Calculated properties

crystal & space group & method & CIELAB lightness L* & colour parameter a* & CIELAB b* (+ yellow, − blue) & chroma C* \\
\hline
Rh2PtZn3 & P-3m1 & r²SCAN & 79 & -1 & 4 & 4 \\
intermetallic LaPdSn₃ & Pmn2₁, orthorhombic & r²SCAN & 82 & 1 & 1 & 1 \\
Sr₂MgPt₄Sb₃ (strontium magnesium platinum antimonide) & P-4m2, tetragonal & r²SCAN & 75 & -4 & 7 & 8 \\
BaLaCu₂Ge₂ (barium lanthanum copper germanide) & P-3m1, trigonal & r²SCAN & 67 & 18 & 7 & 19 \\
intermetallic SrRh₂Zn₃ & Cmcm, orthorhombic & r²SCAN & 79 & -2 & 7 & 7 \\
intermetallic ScZr₄Pd₅ & P4/mmm, tetragonal & r²SCAN & 79 & 8 & 32 & 33 \\
Sc6Rh2Ag & Immm & r²SCAN & 78 & 0.00 & 6 & 6 \\
CuNpPO & P4/nmm, tetragonal & r²SCAN & 69 & 1 & 9 & 9 \\
Zr₂WRu₅B₂ (zirconium tungsten ruthenium boride) & P4/mbm, tetragonal & r²SCAN & 80 & 1 & 1 & 2 \\
Zr₂Te (zirconium telluride) & C2/m, monoclinic & r²SCAN & 78 & -2 & 1 & 2 \\
intermetallic Ba₂Pd₄CuSn₃ & P-4m2, tetragonal & r²SCAN & 77 & 0.00 & 11 & 11 \\
Pt₂BaSbAs & P2₁/m, monoclinic & r²SCAN & 74 & 4 & 17 & 18 \\
intermetallic TaMo₃ & P2₁/m, monoclinic & r²SCAN & 81 & 1 & -1 & 1 \\
intermetallic YCo₃Cu₂ & P6/mmm, hexagonal & r²SCAN & 81 & 0.00 & 2 & 2 \\
intermetallic ScRh₄Al₃ & P4/mmm, tetragonal & r²SCAN & 75 & -1 & 6 & 6 \\
intermetallic La₂YAl₂ & Immm, orthorhombic & r²SCAN & 80 & 1 & 1 & 1 \\
intermetallic MnPd₄Pt₄ & I4/mmm, tetragonal & r²SCAN & 84 & 1 & 4 & 4 \\
intermetallic RhSn & P6₃/mmc, hexagonal & r²SCAN & 81 & 0.00 & 8 & 8 \\
CaAg4Zn & Pmma & r²SCAN & 92 & -1 & 5 & 5 \\
NaAg₂PtBr₈ (sodium silver platinum bromide) & P2/m, monoclinic & r²SCAN+rVV10 & 51 & -6 & 1 & 6 \\
MgNi₃P₂ (magnesium nickel phosphide) & C2/m, monoclinic & r²SCAN & 75 & 3 & 3 & 4 \\
MgNi2-type Zn₂Nb & - & r²SCAN & 78 & 0.00 & 4 & 4 \\
intermetallic ThPd₆Pb & P4/mmm, tetragonal & r²SCAN & 79 & -2 & 2 & 3 \\
Ni₂HoB₂C & I4/mmm, tetragonal & r²SCAN & 76 & 4 & -1 & 4 \\